{"compound": "LaNi3Zn2", "system": "film with its surfaces parallel to the (110) planes, film thickness ~12 Å, plane indexed on the ordered lattice, Pt replacing the outermost Ni atoms", "method": "GGA-PBEsol", "mean distance to the nearest neighbour [Å]": 2.499, "height between the outermost atoms [Å]": 11.73, "distance from a replaced site to the nearest atom of the rest of the film [Å]": 2.468}
{"compound": "PtNb2S4Se2", "space_group": "C2/m", "system": "neutral S vacancy (next to 3 Nb), 27-atom cell, from the pure elements", "method": "r2SCAN+rVV10", "formation energy [eV]": 2.18}
{"compound": "TaO2", "space_group": "P21/c", "system": "(010) surface, 4.8 Å film", "method": "r2SCAN+D3(BJ)-ATM", "electron affinity [eV]": 4.22}
{"compound": "MgZnGeSiO6", "space_group": "Cc", "method": "r2SCAN meta-GGA", "remark": "doubtful", "hole mass (harmonic mean over directions) [m_e]": 3.654}
{"compound": "InAlP2 (110) surface", "space_group": "I-42d", "system": "t_film = 6.0 Å", "method": "HSE06 hybrid DFT", "surface energy [J/m2]": 0.88}
{"compound": "Zn8SSeTe6", "space_group": "Pmm2", "system": "neutral Te interstitial, 32-atom cell, from the pure elements", "method": "r2SCAN+D4", "formation energy [eV]": 2.14}
{"compound": "Sn7Ge3Si4", "space_group": "P1", "system": "neutral V_Si (site 1 of 4), 42-atom host supercell, chemical potentials taken from the elemental phases", "method": "GGA-PBEsol", "remark": "doubtful: a label or description may not fit the structure that was computed", "formation energy [eV]": -0.67}
{"compound": "NbMo3Ir6Co6", "space_group": "Imm2", "method": "r2SCAN meta-GGA", "formation energy [eV/atom]": -0.22}
{"compound": "HfRhPdSn", "space_group": "F-43m", "system": "neutral V_Pd, 32-atom supercell", "method": "r2SCAN+rVV10+SOC", "density of states within about 0.4 eV of the Fermi level [states/eV per atom]": 0.565}
{"compound": "ZrTiNb2N4", "space_group": "P3m1", "method": "r2SCAN+D3(BJ)-ATM", "density of states within about 0.2 eV of the Fermi level [states/eV per atom]": 0.330}
{"compound": "Sc4Ge2O", "space_group": "I4/mmm", "system": "Si_Ge, 1 of 10 replaced", "method": "r2SCAN+SOC", "density of states within about 0.4 eV of the Fermi level [states/eV per atom]": 0.750}
{"compound": "TiSi (100) surface", "space_group": "Cmmm", "system": "t_film = 12.6 Å", "method": "HSEsol", "remark": "doubtful", "density of states within about 0.2 eV of the Fermi level [states/eV per atom]": 0.402}
{"compound": "MnPtCuAl", "system": "film with its surfaces parallel to the (110) planes, roughly 11 Å in thickness, outermost Al sites occupied by In", "method": "vdW-DF-cx", "work function [eV]": 4.36}
{"compound": "CeIrAlH2", "space_group": "P63/mmc", "system": "neutral C_i, 30-atom supercell", "method": "GGA-PBEsol", "largest shift of a host atom [Å]": 1.249}
{"compound": "W4STe7", "space_group": "P3m1", "system": "neutral V_Te (site 7 of 7), 36-atom supercell", "method": "r2SCAN+rVV10", "mean outward shift of the defect site's first shell of neighbours [Å]": -0.237, "largest shift of a host atom [Å]": 0.271}
{"compound": "Ti3VAl2N2", "space_group": "P3m1", "method": "DFT-LDA", "computed band gap [eV]": 0.00}
{"compound": "CaPt2GaSi", "space_group": "P4/nmm", "system": "(100) surface, 4.1 Å film", "method": "PET-MAD-S 1.6 (machine-learned potential)", "surface energy [J/m2]": 1.05}
{"compound": "SnGe4SiN8", "space_group": "F-43m", "system": "neutral Si-on-Ge antisite, 28-atom cell, from the pure elements", "method": "r2SCAN meta-GGA", "formation energy [eV]": -2.31}
{"compound": "La2Cu3GaGe4", "space_group": "P-4m2", "system": "In_Ge (site 1 of 3), 1 of 16 replaced", "method": "DFT-LDA", "density of states within about 0.4 eV of the Fermi level [states/eV per atom]": 0.268}
{"compound": "TiCuAl2", "space_group": "P1", "system": "neutral Cu_Al (next to 9 Al and 3 Cu), 36-atom host supercell, chemical potentials taken from the elemental phases", "method": "GGA-PBEsol", "formation energy [eV]": 0.23}
{"compound": "Ti4NbGa3 (100) surface", "space_group": "I4/mmm", "system": "t_film = 6.5 Å", "method": "GGA-PBEsol", "density of states within about 0.2 eV of the Fermi level [states/eV per atom]": 1.129}
{"compound": "Au2AgTe4", "space_group": "C2/c", "system": "neutral N_i, 28-atom supercell", "method": "r2SCAN+D4", "density of states within about 0.4 eV of the Fermi level [states/eV per atom]": 0.367}
{"compound": "Rb4SbAsSn2H2", "space_group": "Pm", "method": "r2SCAN meta-GGA", "hole mass (harmonic mean over directions) [m_e]": 0.495, "energy of mixing from Rb2SbSnH and Rb2AsSnH in the P21/m structure [meV/atom]": 5.962}
{"compound": "Ir2Ni5Pt7Ag2", "space_group": "I-42m", "method": "PET-OMat-S (machine-learned potential)", "formation energy [eV/atom]": 0.05}